First-principles data

Formula & Symmetry & Case & Functional & Remark & Substitution energy [eV] \\
\hline
Zr$_3$NbC$_4$ & Cmmm, No. 65 & Mn-for-Zr substitution (site 1 of 2), 1 in every 12 substituted & BEEF-vdW & doubtful: it includes the strain energy of another functional's geometry & 3.9 \\
Mg2Zn5Te7 & Imm2 & Cu substituting for Zn (site 2 of 3), 1 in 10 & DFT (r2SCAN) & - & 1.5 \\